Computed values

m-HfO2, tungsten–vacancy complex (W_Hf–v_O), on the O site with 4 Hf neighbours at a mean 2.20 Å, net spin 2 μB at charge +2 and 1 μB at charge +1, in a metastable form at charge +2 by DD-r²SCAN (remark: such values missed their lab check) => vertical emission energy if radiative (electron capture at charge +2) 1.87 eV, vertical photoionization energy (electron release from charge +1) 4.09 eV